Relaxed structures from a DFT study of SiH2I2 adsorbed on Ru/Si-terminated CsCl-type RuSi(110) precovered with 14.4 Si per nm²

They can include metastable forms and reference structures, such as a clean host or a free molecule. Learned potentials proposed many of the starting structures, and made any amorphous part.

A slab (H2I2Ru32Si47), relaxed in rev-vdW-DF2 with the first 32 atoms held:
83
Lattice="10.1525 0 0 -3.3842 9.5719 0 0 0 27.5" pbc="T T F"
Ru 0.846 1.196 6
Si 3.384 1.196 6
Ru 5.922 1.196 6
Si 8.46 1.196 6
Si 0 3.59 6
Ru 2.538 3.59 6
Si 5.076 3.59 6
Ru 7.614 3.59 6
Ru -0.846 5.982 6
Si 1.692 5.982 6
Ru 4.23 5.982 6
Si 6.768 5.982 6
Si -1.692 8.375 6
Ru 0.846 8.375 6
Si 3.384 8.375 6
Ru 5.922 8.375 6
Si 0 0 8.072
Ru 2.538 0 8.072
Si 5.076 0 8.072
Ru 7.614 0 8.072
Ru -0.846 2.393 8.072
Si 1.692 2.393 8.072
Ru 4.23 2.393 8.072
Si 6.768 2.393 8.072
Si -1.692 4.786 8.072
Ru 0.846 4.786 8.072
Si 3.384 4.786 8.072
Ru 5.922 4.786 8.072
Ru -2.538 7.179 8.072
Si 0 7.179 8.072
Ru 2.538 7.179 8.072
Si 5.076 7.179 8.072
Si 3.411 1.228 10.128
Ru 5.916 1.186 10.15
Ru 2.534 3.593 10.137
Si 5.086 3.614 10.13
Ru 7.605 3.585 10.125
Si 6.796 6.013 10.136
Si -1.684 8.398 10.134
Ru 0.839 8.368 10.125
Ru 5.921 8.376 10.145
Ru 0.844 1.192 10.151
Si 8.437 1.15 10.17
Si -0.024 3.545 10.165
Si 1.67 5.936 10.171
Ru -0.858 5.976 10.154
Ru 4.231 5.978 10.154
Si 3.362 8.331 10.167
Si 6.725 2.433 12.132
Si -0.035 7.211 12.127
Si 0.031 0.019 12.241
Ru 2.615 0.119 12.199
Ru 9.141 2.259 12.216
Si 1.713 2.366 12.167
Ru 4.29 2.515 12.216
Ru 0.756 4.609 12.227
Si -1.672 4.74 12.176
Si 3.413 4.801 12.231
Ru 6 4.899 12.21
Ru 2.377 7.041 12.223
Si 5.101 7.149 12.169
Ru -2.469 7.309 12.241
Ru 4.142 9.395 12.234
Si 1.714 9.531 12.167
Si 3.975 0.906 14.269
Si 7.366 5.688 14.297
Si 7.684 1.964 14.384
Si 1.099 3.153 14.432
Si 6.003 3.718 14.415
Si 0.934 6.776 14.39
Si 4.472 7.933 14.43
Si -0.778 8.495 14.381
Si 6.278 0.091 14.468
Si -0.223 1.196 14.468
Si 3.618 3.351 14.519
Si -0.467 4.896 14.465
Si 3.167 5.967 14.477
Si 6.992 8.128 14.54
H 1.827 0.921 16.851
Si 2.605 1.184 18.092
I 1.234 9.348 18.062
I 3.155 3.583 18.151
H 1.838 0.87 19.326

A slab (H2I2Ru32Si47), relaxed in rev-vdW-DF2 with the first 32 atoms held:
83
Lattice="10.1525 0 0 -3.3842 9.5719 0 0 0 27.5" pbc="T T F"
Ru 0.846 1.196 6
Si 3.384 1.196 6
Ru 5.922 1.196 6
Si 8.46 1.196 6
Si 0 3.59 6
Ru 2.538 3.59 6
Si 5.076 3.59 6
Ru 7.614 3.59 6
Ru -0.846 5.982 6
Si 1.692 5.982 6
Ru 4.23 5.982 6
Si 6.768 5.982 6
Si -1.692 8.375 6
Ru 0.846 8.375 6
Si 3.384 8.375 6
Ru 5.922 8.375 6
Si 0 0 8.072
Ru 2.538 0 8.072
Si 5.076 0 8.072
Ru 7.614 0 8.072
Ru -0.846 2.393 8.072
Si 1.692 2.393 8.072
Ru 4.23 2.393 8.072
Si 6.768 2.393 8.072
Si -1.692 4.786 8.072
Ru 0.846 4.786 8.072
Si 3.384 4.786 8.072
Ru 5.922 4.786 8.072
Ru -2.538 7.179 8.072
Si 0 7.179 8.072
Ru 2.538 7.179 8.072
Si 5.076 7.179 8.072
Si 3.412 1.23 10.132
Ru 2.533 3.593 10.138
Si 5.088 3.615 10.132
Ru 7.606 3.585 10.125
Si 6.796 6.014 10.137
Si -1.682 8.4 10.134
Ru 0.838 8.37 10.124
Ru 5.924 8.375 10.139
Si 8.436 1.149 10.17
Ru 0.844 1.193 10.15
Ru 5.914 1.188 10.151
Si -0.024 3.545 10.166
Si 1.667 5.935 10.17
Ru -0.856 5.975 10.157
Ru 4.231 5.977 10.152
Si 3.362 8.329 10.162
Si 6.725 2.434 12.135
Si -0.038 7.219 12.132
Si 0.028 0.02 12.231
Ru 2.617 0.12 12.201
Ru 9.141 2.255 12.218
Si 1.707 2.365 12.17
Ru 4.291 2.522 12.219
Ru 0.757 4.605 12.233
Si -1.671 4.742 12.178
Si 3.412 4.803 12.233
Ru 6.002 4.901 12.209
Ru 2.376 7.04 12.218
Si 5.098 7.148 12.17
Ru -2.472 7.312 12.238
Ru 4.145 9.387 12.222
Si 1.717 9.53 12.171
Si 3.999 0.931 14.272
Si 7.383 5.72 14.296
Si 7.703 2.008 14.395
Si 1.117 3.169 14.449
Si 6.025 3.759 14.431
Si 0.936 6.787 14.388
Si 4.493 7.958 14.44
Si -0.754 8.533 14.404
Si 6.308 0.125 14.453
Si -0.211 1.217 14.464
Si 3.638 3.385 14.516
Si -0.461 4.905 14.466
Si 3.176 5.999 14.466
Si 7.012 8.176 14.532
H 1.019 8.847 17.086
I 1.9 1.161 17.964
I 5.892 1.987 18.073
Si 4.167 0.238 18.196
H 0.878 9.168 19.533

A slab (H2I2Ru32Si47), relaxed in rev-vdW-DF2 with the first 32 atoms held:
83
Lattice="10.1525 0 0 -3.3842 9.5719 0 0 0 27.5" pbc="T T F"
Ru 0.846 1.196 6
Si 3.384 1.196 6
Ru 5.922 1.196 6
Si 8.46 1.196 6
Si 0 3.59 6
Ru 2.538 3.59 6
Si 5.076 3.59 6
Ru 7.614 3.59 6
Ru -0.846 5.982 6
Si 1.692 5.982 6
Ru 4.23 5.982 6
Si 6.768 5.982 6
Si -1.692 8.375 6
Ru 0.846 8.375 6
Si 3.384 8.375 6
Ru 5.922 8.375 6
Si 0 0 8.072
Ru 2.538 0 8.072
Si 5.076 0 8.072
Ru 7.614 0 8.072
Ru -0.846 2.393 8.072
Si 1.692 2.393 8.072
Ru 4.23 2.393 8.072
Si 6.768 2.393 8.072
Si -1.692 4.786 8.072
Ru 0.846 4.786 8.072
Si 3.384 4.786 8.072
Ru 5.922 4.786 8.072
Ru -2.538 7.179 8.072
Si 0 7.179 8.072
Ru 2.538 7.179 8.072
Si 5.076 7.179 8.072
Si 3.411 1.229 10.129
Ru 2.534 3.593 10.137
Si 5.086 3.614 10.13
Ru 7.605 3.585 10.125
Si 6.796 6.013 10.137
Si -1.683 8.398 10.134
Ru 0.839 8.368 10.125
Ru 5.922 8.376 10.145
Si 8.437 1.15 10.17
Ru 0.844 1.192 10.151
Ru 5.916 1.186 10.15
Si -0.025 3.544 10.164
Si 1.669 5.936 10.171
Ru -0.858 5.976 10.155
Ru 4.231 5.978 10.153
Si 3.362 8.331 10.166
Si 6.725 2.433 12.133
Si -0.035 7.212 12.129
Si 0.031 0.019 12.239
Ru 2.615 0.118 12.2
Ru 9.141 2.258 12.216
Si 1.712 2.366 12.167
Ru 4.29 2.516 12.216
Ru 0.756 4.608 12.226
Si -1.672 4.74 12.176
Si 3.413 4.802 12.23
Ru 6 4.899 12.21
Ru 2.377 7.041 12.222
Si 5.1 7.149 12.169
Ru -2.469 7.309 12.241
Ru 4.142 9.394 12.233
Si 1.715 9.531 12.167
Si 3.98 0.911 14.27
Si 7.37 5.694 14.297
Si 7.686 1.971 14.386
Si 1.103 3.157 14.433
Si 6.008 3.727 14.418
Si 0.935 6.78 14.392
Si 4.475 7.936 14.432
Si -0.773 8.503 14.387
Si 6.282 0.096 14.466
Si -0.221 1.201 14.466
Si 3.622 3.358 14.518
Si -0.464 4.899 14.464
Si 3.168 5.971 14.476
Si 6.995 8.137 14.539
H 1.834 0.93 16.859
Si 2.61 1.211 18.098
I 3.122 3.619 18.147
I 1.261 9.408 18.071
H 1.85 0.89 19.334

A slab (H2I2Ru32Si47), relaxed in rev-vdW-DF2 with the first 32 atoms held:
83
Lattice="10.1525 0 0 -3.3842 9.5719 0 0 0 27.5" pbc="T T F"
Ru 0.846 1.196 6
Si 3.384 1.196 6
Ru 5.922 1.196 6
Si 8.46 1.196 6
Si 0 3.59 6
Ru 2.538 3.59 6
Si 5.076 3.59 6
Ru 7.614 3.59 6
Ru -0.846 5.982 6
Si 1.692 5.982 6
Ru 4.23 5.982 6
Si 6.768 5.982 6
Si -1.692 8.375 6
Ru 0.846 8.375 6
Si 3.384 8.375 6
Ru 5.922 8.375 6
Si 0 0 8.072
Ru 2.538 0 8.072
Si 5.076 0 8.072
Ru 7.614 0 8.072
Ru -0.846 2.393 8.072
Si 1.692 2.393 8.072
Ru 4.23 2.393 8.072
Si 6.768 2.393 8.072
Si -1.692 4.786 8.072
Ru 0.846 4.786 8.072
Si 3.384 4.786 8.072
Ru 5.922 4.786 8.072
Ru -2.538 7.179 8.072
Si 0 7.179 8.072
Ru 2.538 7.179 8.072
Si 5.076 7.179 8.072
Ru 0.845 1.191 10.15
Si 3.412 1.229 10.135
Ru 2.537 3.59 10.139
Si 5.086 3.614 10.133
Ru 7.605 3.585 10.125
Si 6.796 6.014 10.136
Si -1.681 8.399 10.133
Ru 0.839 8.369 10.124
Ru 5.919 8.378 10.14
Si 8.435 1.149 10.168
Ru 5.913 1.188 10.154
Si -0.024 3.544 10.163
Si 1.668 5.935 10.17
Ru -0.855 5.973 10.152
Ru 4.231 5.977 10.153
Si 3.361 8.33 10.166
Si 6.727 2.434 12.132
Si -0.039 7.218 12.133
Si 0.03 0.018 12.231
Ru 2.616 0.115 12.203
Ru 9.143 2.255 12.214
Si 1.711 2.363 12.168
Ru 4.293 2.523 12.229
Ru 0.758 4.604 12.226
Si -1.669 4.744 12.175
Si 3.412 4.804 12.236
Ru 6.001 4.902 12.21
Ru 2.376 7.041 12.217
Si 5.097 7.15 12.17
Ru -2.475 7.306 12.226
Ru 4.143 9.392 12.232
Si 1.715 9.527 12.173
Si 3.994 0.926 14.278
Si 7.383 5.713 14.292
Si 7.701 1.991 14.387
Si 1.108 3.165 14.442
Si 6.018 3.744 14.418
Si 0.936 6.793 14.395
Si 4.494 7.947 14.44
Si -0.751 8.535 14.418
Si 6.301 0.11 14.465
Si -0.211 1.208 14.459
Si 3.629 3.374 14.528
Si -0.458 4.91 14.459
Si 3.169 5.993 14.468
Si 7.017 8.166 14.525
H 4.728 0.071 17.194
I 1.744 1.12 17.957
I -0.161 6.905 18.078
Si 0.363 9.301 18.26
H 0.897 9.553 19.623

A slab (H2I2Ru32Si47), relaxed in rev-vdW-DF2 with the first 32 atoms held:
83
Lattice="10.1525 0 0 -3.3842 9.5719 0 0 0 27.5" pbc="T T F"
Ru 0.846 1.196 6
Si 3.384 1.196 6
Ru 5.922 1.196 6
Si 8.46 1.196 6
Si 0 3.59 6
Ru 2.538 3.59 6
Si 5.076 3.59 6
Ru 7.614 3.59 6
Ru -0.846 5.982 6
Si 1.692 5.982 6
Ru 4.23 5.982 6
Si 6.768 5.982 6
Si -1.692 8.375 6
Ru 0.846 8.375 6
Si 3.384 8.375 6
Ru 5.922 8.375 6
Si 0 0 8.072
Ru 2.538 0 8.072
Si 5.076 0 8.072
Ru 7.614 0 8.072
Ru -0.846 2.393 8.072
Si 1.692 2.393 8.072
Ru 4.23 2.393 8.072
Si 6.768 2.393 8.072
Si -1.692 4.786 8.072
Ru 0.846 4.786 8.072
Si 3.384 4.786 8.072
Ru 5.922 4.786 8.072
Ru -2.538 7.179 8.072
Si 0 7.179 8.072
Ru 2.538 7.179 8.072
Si 5.076 7.179 8.072
Si 3.411 1.228 10.129
Ru 2.534 3.593 10.138
Si 5.086 3.614 10.13
Ru 7.605 3.585 10.125
Si 6.796 6.013 10.136
Si -1.684 8.398 10.134
Ru 0.839 8.368 10.125
Ru 5.922 8.376 10.145
Si 8.437 1.15 10.17
Ru 0.844 1.192 10.151
Ru 5.916 1.187 10.15
Si -0.024 3.545 10.165
Si 1.669 5.936 10.17
Ru -0.858 5.976 10.155
Ru 4.231 5.978 10.153
Si 3.362 8.331 10.167
Si 6.725 2.433 12.132
Si -0.035 7.212 12.127
Si 0.031 0.019 12.24
Ru 2.615 0.118 12.2
Ru 9.141 2.258 12.217
Si 1.713 2.366 12.167
Ru 4.29 2.515 12.216
Ru 0.756 4.609 12.227
Si -1.672 4.74 12.176
Si 3.414 4.802 12.231
Ru 6 4.899 12.21
Ru 2.377 7.041 12.222
Si 5.1 7.149 12.169
Ru -2.47 7.308 12.241
Ru 4.142 9.395 12.233
Si 1.714 9.531 12.167
Si 3.977 0.906 14.271
Si 7.367 5.69 14.296
Si 7.686 1.968 14.385
Si 1.1 3.154 14.432
Si 6.004 3.72 14.415
Si 0.934 6.774 14.389
Si 4.473 7.934 14.431
Si -0.775 8.496 14.383
Si 6.281 0.094 14.467
Si -0.222 1.197 14.467
Si 3.619 3.351 14.519
Si -0.467 4.895 14.465
Si 3.168 5.968 14.477
Si 6.993 8.132 14.54
H 1.811 0.907 16.849
Si 2.584 1.176 18.092
I 3.122 3.578 18.149
I 1.221 9.35 18.069
H 1.816 0.86 19.325
